Simulation summary

Task: estimate the RPBE//r2SCAN+rVV10 result for the reaction O-Hf(C5H5)(NMe2)2* + MeOH → O-Hf(C5H5)(NMe2)(OMe)* + HNMe2 (co-reactant's ligand exchange; following O-H* + HfCp(NMe2)3 → O-Hf(C5H5)(NMe2)2* + HNMe2; the grafted Hf is bonded to one O of the surface) on α-cristobalite SiO2(101) terminated by 4.9 non-geminal single silanol groups per nm² (A = 1.63 nm² per surface cell) (remark: r2SCAN+rVV10 missed its lab check on barriers; a higher saddle may lie on the way; a lower path may exist; the saddle covers only part of the step).
Answer: forward reaction barrier from the adsorbed state 0.59 eV, TS energy vs. separated reactants 0.33 eV and reverse activation energy from the adsorbed products 0.25 eV

Q: What does r2SCAN+rVV10 give for the etch step F2(g) → F (on a further Si) + F (on a further Si), with the surface's Si-Si parted (the first reaction of F2 near the Si-Si dimer bond of (*O)2(*SiH)SiH; O inserted in two of its back bonds) on Si(100)-(2×1), with one H on each dimer atom (1.18 nm² cell) (remark: this method missed its lab check on barriers; another bond may react more easily; no saddle was found)?
A: The transition-state energy relative to the initial state of the path is 0.00 eV.